Calculated properties

According to DD-PBE0 on HSE06 geometries, Ti on Ga's site in zinc-blende GaP (F-43m) (charge -1, spin 1, about Td symmetry, nucleus: Ga with 4 P at 2.35 to 2.36 Å, 7.72 Å from the atom with the most spin, mean of 12 alike) has a net spin on the atom (in its Voronoi cell) of 0.001 electrons.